Q: What does vdW-DF3-opt2 give for theta-tantalum nitride (ε_biax = -2.4% in the (10-10) plane)?
A: The mean density of states in a window of roughly ±0.2 eV centred on E_F is 0.035 states/eV per atom, the energy relative to the unstrained structure is 32.70 meV/atom and the mean in-plane normal stress in the tension-positive convention is -21.05 GPa.

Q: What does GGA-PBEsol give for Hf3NiP (Cmcm)?
A: The mean density of states in a window of roughly ±0.2 eV centred on E_F is 0.500 states/eV per atom, the arithmetic mean of the Voigt and Reuss shear moduli is 60.70 GPa, the modulus of elasticity (Hill average) is 159.5 GPa, the polycrystalline Poisson's ratio ν (Hill average) is 0.314, the longitudinal sound velocity v_l (polycrystalline) is 4.414 km/s and the isotropic aggregate V_S is 2.299 km/s.

Task: estimate the GGA-PBEsol result for Nb2Co (P-3m1) (-3% biaxial strain in the (0001) plane).
Answer: mean density of states in a window of roughly ±0.2 eV centred on E_F 0.909 states/eV per atom, degree of spin polarisation around E_F 20.44 %, highest spin moment of any atom 0.841 Bohr magnetons, E_MCA (positive: easy axis, negative: easy plane) 0.021 meV/atom, MAE per unit volume (positive for easy-axis anisotropy) 0.229 MJ/m³ and element-resolved orbital moment for the most magnetic element 0.043 Bohr magnetons

Q: What does r²SCAN give for LaO₆Sr₂W (C2/m) (ε_biax = -1% in the (001) plane)?
A: The mean density of states in a window of roughly ±0.2 eV centred on E_F is 0.432 states/eV per atom, the energy relative to the unstrained structure is 1.555 meV/atom and the mean in-plane normal stress in the tension-positive convention is -1.612 GPa.

Q: What does r2SCAN+SOC give for AsPd₂Rh₂Sb (P4mm) (uniaxially strained by +2% along [110])?
A: The mean density of states in a window of roughly ±0.2 eV centred on E_F is 0.153 states/eV per atom.

Task: estimate the HSE result for Co₄InSc₅ (P4/mmm).
Answer: mean density of states in a window of roughly ±0.2 eV centred on E_F 0.278 states/eV per atom, degree of spin polarisation around E_F 10.01 % and highest spin moment of any atom 1.659 Bohr magnetons

Q: What does GGA-PBEsol give for Ba₂CoLaO₆ (Fm-3m)?
A: The mean density of states in a window of roughly ±0.2 eV centred on E_F is 0.543 states/eV per atom, the degree of spin polarisation around E_F is -98.95 % and the highest spin moment of any atom is 1.333 Bohr magnetons.

Task: estimate the TM result for AsMn₂Rh₃ (P-3m1) (constrained to the Mn₂Rh₃Sb lattice).
Answer: mean density of states in a window of roughly ±0.2 eV centred on E_F 0.412 states/eV per atom, degree of spin polarisation around E_F 58.65 % and highest spin moment of any atom 3.840 Bohr magnetons

Q: What does HISS give for Ag₂S₃ (R-3m) (under 5 GPa)?
A: The mean density of states in a window of roughly ±0.2 eV centred on E_F is 0.278 states/eV per atom.

Task: estimate the SCAN result for CaFe5 (P6/mmm).
Answer: mean density of states in a window of roughly ±0.2 eV centred on E_F 0.819 states/eV per atom, degree of spin polarisation around E_F -70.12 % and highest spin moment of any atom 2.823 Bohr magnetons

Q: What does HSE give for PbSe₅Zn₄ (I4/mmm)?
A: The mean density of states in a window of roughly ±0.2 eV centred on E_F is 0.088 states/eV per atom.

Q: What does LDA give for Mn2GaAl (P4/mmm)?
A: The mean density of states in a window of roughly ±0.2 eV centred on E_F is 0.853 states/eV per atom, the mean Fermi velocity ⟨v_F⟩ is 2.244 10⁵ m/s, the degree of spin polarisation around E_F is -54.84 % and the highest spin moment of any atom is 1.991 Bohr magnetons.

Q: What does HSE give for Zn3PrBi2 (P-3m1) (+2.4% biaxial strain in the (0001) plane)?
A: The mean density of states in a window of roughly ±0.2 eV centred on E_F is 0.322 states/eV per atom, the degree of spin polarisation around E_F is 12.64 % and the highest spin moment of any atom is 1.942 Bohr magnetons.

Q: What does HSE give for Ag4Al5 (P-1)?
A: The mean density of states in a window of roughly ±0.2 eV centred on E_F is 0.257 states/eV per atom.

Q: What does WC give for B2 MnNi (Pm-3m)?
A: The mean density of states in a window of roughly ±0.2 eV centred on E_F is 0.780 states/eV per atom, the mean Fermi velocity ⟨v_F⟩ is 3.451 10⁵ m/s, the degree of spin polarisation around E_F is -64.10 % and the highest spin moment of any atom is 3.393 Bohr magnetons.

Task: estimate the r²SCAN result for VRhCoNi (Pmmm) (on the lattice of VRhCoPt) (remark: doubtful).
Answer: mean density of states in a window of roughly ±0.2 eV centred on E_F 0.616 states/eV per atom, mean Fermi velocity ⟨v_F⟩ 3.048 10⁵ m/s, degree of spin polarisation around E_F -86.95 % and highest spin moment of any atom 1.771 Bohr magnetons